Calculated properties

FeCu₂Ba₂F₁₂ (010) surface (space group P1̄), outermost layer F, subsurface F and BaCuF; r2SCAN meta-GGA; magnetization integrated within the sphere around each topmost Cu atom: 0.89 μ_B; magnetization integrated within the sphere around each topmost Fe atom: 3.84 μ_B